Calculated properties

When Sn4AlLi3La2 (P-4m2) is calculated with SCAN (remark: doubtful: it includes the strain energy of another functional's geometry), the E_f is -0.66 eV per atom.
When AgY2Mg (P4/mmm) is calculated with RPA@r2SCAN, the E_f is -0.20 eV per atom.
We ran HSE06 hybrid DFT on Ti3ZrB2 (P1) (P1-type order, 41% pairs of dissimilar atoms) (remark: doubtful: it includes the strain energy of another functional's geometry) and found that its E_f is -0.53 eV per atom.
We ran DFT (PBEsol) on Pt3RhIrLa (Imma) and found that its E_f is -0.57 eV per atom.
We ran AM05 on Sc2Pt6B (Fm-3m) and found that its E_f is -0.96 eV per atom.
When GaZn2AgSe4 (Pm) is calculated with DFT (PBEsol), the E_f is -0.49 eV per atom.
We ran r2SCAN meta-GGA on GaHg5Mn2 (Pbam) (remark: not the ground state) and found that its E_f is 0.08 eV per atom.
When C26H26I2N2S3 (P-1) is calculated with TM (remark: doubtful: it includes the strain energy of another functional's geometry), the E_f is -0.05 eV per atom.
We ran r2SCAN+rVV10 on Au3AgPd2Cr2 (Fmmm) and found that its E_f is -0.11 eV per atom.
When CuCa2F8 (C2/m) is calculated with AM05 (remark: doubtful: it includes the strain energy of another functional's geometry), the E_f is -2.73 eV per atom.
We ran HSE06 hybrid DFT on Eu2CuH6 (P-3m1) (remark: doubtful: it includes the strain energy of another functional's geometry) and found that its E_f is -0.31 eV per atom.
We ran HSE06 hybrid DFT on Zr4CN3 (Cmmm) (remark: doubtful: it includes the strain energy of another functional's geometry) and found that its E_f is -1.72 eV per atom.